| Compound | Symmetry | Functional | Magnetic moment [μB/atom] |
|---|---|---|---|
| La2Ni3Ge | R-3m | r²SCAN | 0.00 |